We ran WC on Pt1 V1 (space group Pm-3m) and found that its magnetic moment is 1.03 μB/atom.
We ran r²SCAN+D3(BJ) on Hf2 S1 Se5 Ti1 (space group P3m1) and found that its formation energy is -1.51 eV/atom.
We ran HSE06 on Al5 Hf1 Ta1 Ti1 (space group P4/mmm) and found that its formation energy is -0.39 eV/atom.
When anatase TiO2 (space group I41/amd) (+1.5% shear strain between [100] and [001]) is calculated with HSE06, the calculated smallest direct gap is 3.986 eV. As measured, unstrained TiO2 (anatase, I41/amd) has a smallest direct gap of 3.5 eV.
We ran r²SCAN+D3(BJ) on Cd3 Se4 Sn1 (space group I-42m) (ε_[100] = -1%, uniaxial) and found that its energy relative to the unstrained cell is 0.139 meV/atom and its uniaxial stress, positive in tension is -0.141 GPa.
When barium aluminum tantalate (space group Fm-3m) is calculated with r²SCAN (remark: without LO-TO splitting), the highest zone-center phonon is 782 cm-1.
We ran r²SCAN+SOC on Ba1 Rh2 Sn1 (space group R-3m) and found that its density of states within about 0.2 eV of the Fermi level is 0.687 states/eV per atom and its mean Fermi velocity is 4.392 10⁵ m/s.
We ran PBEsol on Al3 Cu1 Pt1 Ru1 (space group Amm2) and found that its density of states within about 0.2 eV of the Fermi level is 0.500 states/eV per atom, its shear modulus (Hill average) is 71.82 GPa, its Young's modulus (Hill average) is 188.2 GPa, its Drude plasma energy (mean over directions) is 4.707 eV, its resistivity times mean free path, ρλ (mean over directions) is 11.03 10⁻¹⁶ Ω m² and its Poisson's ratio (Hill average) is 0.310.
When Cs1 F1 H1 O1 Rb1 (space group Cm) is calculated with SCAN0, the calculated smallest direct gap is 6.091 eV.
When In2 Mn3 Ti6 Tl1 (space group Cmmm) is calculated with vdW-DF3-opt2, the density of states within about 0.4 eV of the Fermi level is 0.646 states/eV per atom.
When In4AlSbP4 (space group Imm2) is calculated with HSE03, the calculated band gap is 1.06 eV.
We ran r²SCAN on Pb1 Se1 Te2 Zn2 (space group Cm) and found that its electron effective mass is 0.52 m_e.